- SrTiO₃/CaTiO₃ superlattice (perovskite structure, (110) orientation), period of 2 + 2 cation planes, relaxed to zero stress: HSE06 on r²SCAN+rVV10 geometries (remark: not checked against measurements) excess energy over a mechanical mixture of 0.5 perovskite SrTiO₃ and 0.5 perovskite CaTiO₃ 58.9 meV per formula unit